Computed values

We ran r2SCAN+rVV10 with dielectric-dependent hybrid r2SCAN band edges on the tetragonal CdSiAs2 (110)/tetragonal AgGaSe2 (110) heterojunction (remark: not checked against measurements) and found that its valence band offset (CdSiAs2 relative to AgGaSe2) is 0.53 eV and its conduction band offset (CdSiAs2 relative to AgGaSe2) is 0.47 eV.